DFT results

| crystal | system | functional | remark | result |
|---|---|---|---|---|
| intermediate in the aqueous cleavage of the Ge-Ge bond of Ge(OGeH3)(GeH3)2-GeH3 (a cluster model of germanium under its native oxide) by OH⁻ | 3 further explicit waters, etchant at 1 mol/L, direct path with no adduct; at this point: with the bond broken and a new group on the center | ωB97M-V/SMD//B3LYP-D4 | a structure keeps a stray imaginary mode | charge of the central Ge in Knizia's intrinsic atomic orbital scheme 0.89 e; IAO-derived partial atomic charge on the Ge being displaced -0.40 e |
| second intermediate in the aqueous cleavage of the Ge-Ge bond of Ge(OGeH3)2(GeH3)-GeH3 (a cluster model of germanium under its native oxide) by HF | 3 further explicit waters, etchant at 1 mol/L, associative path; at this point: with the bond broken and a new group on the center | ωB97M-V/SMD//B3LYP-D4 | - | charge of the central Ge in Knizia's intrinsic atomic orbital scheme 1.37 e; IAO-derived partial atomic charge on the Ge being displaced -0.33 e; Wiberg bond index (WBI) for the new Ge-F bond 0.59 |